formula	space group	method	total magnetic moment per atom [μB/atom]
Cs4Na5Sb3 (cesium sodium antimonide)	P-43m, #215	r²SCAN+rVV10	0.00